Within PBEsol+DMFT at 600 K with a fixed double counting, paramagnetic, rhombohedral Lu2Co3Al (R-3m) is found to have a band gap of the paramagnetic state from DMFT of 0.0 eV, a DMFT mass enhancement of 1.74, a DMFT electronic specific heat coefficient per formula unit of 44.2 mJ/(mol K²), a DMFT instantaneous local magnetic moment of 1.507 μ_B and a DMFT local moment m_loc on long timescales of 0.51 μ_B.

Within derived from HSE06 under pressure (with r2SCAN's cells and pressures), monoclinic double perovskite Sr2CaMoO6 is found to have a narrowing of the HSE06 offset between the smallest direct gap and the bandgap at +1% volumetric strain of 0.800 meV.

rhombohedral LaCeN2 (R-3m) was studied in r2SCAN, where its E_form equals -1.62 eV per atom.

Within PBEsol+DMFT at 600 K with a fixed double counting, paramagnetic, orthorhombic MnFeGa (Pnma) is found to have a band gap of the paramagnetic state from DMFT of 0.0 eV, a largest equal-time local moment ⟨m_z²⟩^(1/2) from dynamical mean-field theory (DMFT) of 3.33 μ_B and a largest persistent on-site moment along one axis in the paramagnetic DMFT solution of 3.05 μ_B.